{"compound": "wurtzite gallium nitride", "system": "complex of a manganese dopant on a gallium site and a phosphorus dopant on a nitrogen site, charge 0, spin 2, about C3v symmetry, nucleus: N with 4 Ga at 1.98 to 2.01 Å, 2.65 Å from the atom with the most spin", "method": "r2SCAN on HSE06 geometries", "¹⁴N nuclear quadrupole coupling constant [MHz]": 0.48, "N↑ − N↓ in the atom's Voronoi cell [electrons]": 0.011}